beta-ZrF4 / r²SCAN / elastic constant (C46): -2.8 GPa
Ti2RhPd [#139] / r²SCAN / electrons per atom (filled shells, Ti 3d): 2.8 / band centre from the Fermi level (filled shells, Ti 3d): -2.06 eV / electrons per atom (filled shells, Rh 4d): 8.3 / band centre from the Fermi level (filled shells, Rh 4d): -3.08 eV / electrons per atom (filled shells, Pd 4d): 9.2 / band centre from the Fermi level (filled shells, Pd 4d): -4.05 eV